Computed values

Ti7MnGe4 in C2/m, +1.6% biaxial strain in the (001) plane, other dimensions held | PET-OMAD-S (machine-learned potential) | energy difference ΔE with respect to the unstrained lattice: 8.366 meV atom⁻¹ | mean in-plane stress σ∥ (positive = tensile): 5.318 GPa